{"compound": "SrCdO2", "space_group": "Pnma", "system": "on the lattice of SrZnO2", "method": "PBEsol", "remark": "doubtful", "mean electronic relative permittivity": 5.069, "long-wavelength refractive index (mean over directions)": 2.252}
{"compound": "tetragonal Ca4Bi2O", "space_group": "I4/mmm", "system": "+3% [100]/[001] shear strain", "method": "PBEsol", "remark": "doubtful", "mean electronic relative permittivity": 10.64, "long-wavelength refractive index (mean over directions)": 3.261}
{"compound": "tetragonal ordered Ba0.5Sr0.5TaNO2", "space_group": "I4mm", "method": "HLE16", "mean electronic relative permittivity": 5.302, "long-wavelength refractive index (mean over directions)": 2.303}
{"compound": "trigonal ordered In0.25Al0.75P0.25As0.75", "space_group": "P3m1", "method": "PBEsol", "remark": "doubtful", "mean electronic relative permittivity": 9.983, "long-wavelength refractive index (mean over directions)": 3.160}
{"compound": "RbKAu2S2", "space_group": "Amm2", "method": "r2SCAN+D3(BJ)-ATM", "mean electronic relative permittivity": 4.234, "long-wavelength refractive index (mean over directions)": 2.058}
{"compound": "monoclinic ordered SrAl0.5Ga1.5S2Se2", "space_group": "Pm", "method": "r²SCAN", "mean electronic relative permittivity": 5.036, "long-wavelength refractive index (mean over directions)": 2.244}
{"compound": "MgCdSSe", "space_group": "P3m1", "method": "r2SCAN+D4", "mean electronic relative permittivity": 4.820, "long-wavelength refractive index (mean over directions)": 2.195}
{"compound": "orthorhombic BaO4Br2", "space_group": "Ccce", "method": "AM05", "mean electronic relative permittivity": 3.368, "long-wavelength refractive index (mean over directions)": 1.835}
{"compound": "monoclinic ordered AcAl0.5In0.5Te2", "space_group": "Pm", "method": "r²SCAN", "mean electronic relative permittivity": 12.09, "long-wavelength refractive index (mean over directions)": 3.477}
{"compound": "orthorhombic lead disulfide (PbS2)", "space_group": "Pnnm", "method": "PBEsol", "remark": "doubtful", "mean electronic relative permittivity": 11.56, "long-wavelength refractive index (mean over directions)": 3.399}
{"compound": "trigonal La2SeSHF", "space_group": "P3m1", "system": "(1,1) superlattice", "method": "LDA", "mean electronic relative permittivity": 6.986, "long-wavelength refractive index (mean over directions)": 2.643, "birefringence (extraordinary less ordinary index)": -0.003}
{"compound": "rhombohedral ordered CoPSe0.25S0.75", "space_group": "R3", "method": "PBEsol+U", "mean electronic relative permittivity": 17.91, "long-wavelength refractive index (mean over directions)": 4.232}
{"compound": "orthorhombic ordered Mg0.2Cd0.8S", "space_group": "Imm2", "method": "r²SCAN", "mean electronic relative permittivity": 5.058, "long-wavelength refractive index (mean over directions)": 2.249}
{"compound": "MgCdS2", "space_group": "I-42d", "method": "EV93", "mean electronic relative permittivity": 4.354, "long-wavelength refractive index (mean over directions)": 2.087, "birefringence (extraordinary less ordinary index)": -0.001}
{"compound": "cubic LiYPdSi", "space_group": "F-43m", "method": "PBEsol", "remark": "doubtful", "mean electronic relative permittivity": 20.00, "mean lattice thermal conductivity at 300 K [W/(m K)]": 3.300, "mean lattice thermal conductivity at 300 K with a single isotope of each element [W/(m K)]": 3.357, "long-wavelength refractive index (mean over directions)": 4.472}
{"compound": "monoclinic scandium orthotantalate (ScTaO4)", "space_group": "C2/c", "method": "r2SCAN+D3(BJ)-ATM", "mean electronic relative permittivity": 4.878, "long-wavelength refractive index (mean over directions)": 2.209}
{"compound": "Ca3SeO6", "space_group": "R-3", "method": "PBEsol", "mean electronic relative permittivity": 3.901, "long-wavelength refractive index (mean over directions)": 1.975, "birefringence (extraordinary less ordinary index)": -0.001}
{"compound": "B2PAs", "space_group": "I-42d", "system": "-4.5% uniaxial strain along [110], other dimensions held", "method": "r²SCAN", "remark": "doubtful", "mean electronic relative permittivity": 9.113, "long-wavelength refractive index (mean over directions)": 3.019}
{"compound": "orthorhombic Pb2ZnSSe2", "space_group": "Imm2", "method": "HLE16", "mean electronic relative permittivity": 7.053, "long-wavelength refractive index (mean over directions)": 2.656}
{"compound": "monoclinic CaBiAlO4", "space_group": "C2/m", "method": "r²SCAN", "mean electronic relative permittivity": 3.465, "long-wavelength refractive index (mean over directions)": 1.861}
{"compound": "NaLaTiO4", "space_group": "P4/nmm", "method": "SOGGA11", "mean electronic relative permittivity": 4.469, "long-wavelength refractive index (mean over directions)": 2.114, "birefringence (extraordinary less ordinary index)": -0.172}
{"compound": "monoclinic Ag2Au2SnPbO4", "space_group": "C2", "method": "PBEsol", "remark": "doubtful", "mean electronic relative permittivity": 9.702, "long-wavelength refractive index (mean over directions)": 3.115}
{"compound": "monoclinic Ba2SnF8", "space_group": "C2/m", "method": "r2SCAN+D3(BJ)-ATM", "mean electronic relative permittivity": 2.146, "long-wavelength refractive index (mean over directions)": 1.465}
{"compound": "Sr6As3ICl2", "space_group": "C2/m", "method": "PBEsol", "mean electronic relative permittivity": 6.051, "long-wavelength refractive index (mean over directions)": 2.460}
{"compound": "rhombohedral MgAl2SnO6", "space_group": "R3", "method": "r2SCAN+D3(BJ)-ATM", "mean electronic relative permittivity": 3.414, "long-wavelength refractive index (mean over directions)": 1.848, "birefringence (extraordinary less ordinary index)": -0.038}
{"compound": "orthorhombic ordered Ba0.25Sr0.75HAs", "space_group": "Imm2", "method": "PBEsol", "remark": "doubtful", "mean electronic relative permittivity": 6.989, "long-wavelength refractive index (mean over directions)": 2.644}
{"compound": "monoclinic ordered Ga0.25Al0.625In0.125N", "space_group": "Pm", "method": "r²SCAN", "mean electronic relative permittivity": 4.787, "long-wavelength refractive index (mean over directions)": 2.188}
{"compound": "scheelite-type scandium orthovanadate", "space_group": "I41/a", "method": "PBEsol", "mean electronic relative permittivity": 6.182, "long-wavelength refractive index (mean over directions)": 2.486, "birefringence (extraordinary less ordinary index)": -0.175}
{"compound": "monoclinic ordered In0.5Al0.25Ga0.25S", "space_group": "C2", "method": "r²SCAN", "remark": "doubtful", "mean electronic relative permittivity": 8.137, "long-wavelength refractive index (mean over directions)": 2.853}
{"compound": "rhombohedral CaZn3SeTe3", "space_group": "R3m", "system": "under 6 GPa", "method": "r2SCAN+D4", "mean electronic relative permittivity": 6.582, "long-wavelength refractive index (mean over directions)": 2.566, "birefringence (extraordinary less ordinary index)": -0.130}
{"compound": "trigonal Li3AlGa2O6", "space_group": "P-31m", "method": "PBEsol", "mean electronic relative permittivity": 3.528, "long-wavelength refractive index (mean over directions)": 1.878, "birefringence (extraordinary less ordinary index)": -0.127}
{"compound": "orthorhombic Mg2TaN3", "space_group": "Cmc21", "method": "LDA", "mean electronic relative permittivity": 5.265, "long-wavelength refractive index (mean over directions)": 2.295}